DFT results

formula  symmetry  case  functional  remark  frequency below which phonons carry 50% of the heat [THz]  phonon MFP at 50% thermal conductivity accumulation [nm]
4H-SiC  P63mc  Mo on Si's site, 4H polytype, quasi-cubic (k) Si site, charge +2, no free-carrier scattering, 1e20 defects/cm³, 300 K, relaxation-time approximation  r2SCAN + T-matrix and Boltzmann transport  this method missed its lab check on dopants that give free carriers; the defect's scattering is probably a little low  2.4  1600